[DFT (PBEsol)] vanadium pentasulfide in C2/c (remark: without LO-TO splitting): highest zone-center phonon frequency = 403 cm⁻¹
[DFT (PBEsol)] As2 Ba1 Sb2 Sr3 Zn2 in Pm: formation energy = -0.86 eV per atom
[DFT (r2SCAN)] Mg5 Se8 Sn3 in R-3m (remark: without LO-TO splitting): highest zone-center phonon frequency = 250 cm⁻¹
[DFT (r2SCAN)] Cd2Zn5O7 in R3m (remark: doubtful: two programs disagree under PBEsol): mean lattice thermal conductivity at 300 K = 11.04 W/(m K), lattice thermal conductivity across the c axis at 300 K = 13.80 W/(m K), lattice thermal conductivity along the c axis at 300 K = 5.520 W/(m K), mean lattice thermal conductivity at 300 K with a single isotope of each element = 11.64 W/(m K)
[N12] Si1 Ti1 V1 in P4/nmm: formation energy = -0.87 eV per atom
[GFN1-xTB (tight binding)] Hg1 Pb3 Te4 in C2/m: lowest optical phonon at the zone centre (negative if imaginary) = 64.29 cm⁻¹
[DFT (r2SCAN)] GaO in P63mc: density = 5.350 g/cm³, mean distance to the nearest neighbour = 2.016 Å, lattice constant a = 3.128 Å, lattice constant c = 6.282 Å, shortest distance from Ga to another atom = 2.016 Å
[hybrid DFT (HSE06)] Au2 Hg1 S2 Se2 Si1 in C2: lowest optical phonon at the zone centre (negative if imaginary) = 29.81 cm⁻¹
[hybrid DFT (HSE06)] As3 Ga5 In1 Sb3 in P3m1: computed smallest direct gap = 0.217 eV
[DFT (PBEsol)] ScNbCo4 in F-43m: lowest optical phonon at the zone centre (negative if imaginary) = 80.29 cm⁻¹
[HISS] Al1 Nb1 Pd2 in P4/mmm, pressure: 2 GPa: computed band gap = 0.00 eV
[HISS+SOC] Hf1 Zn1 Zr4 in P4/mmm: density of states within about 0.2 eV of the Fermi level = 0.934 states/eV per atom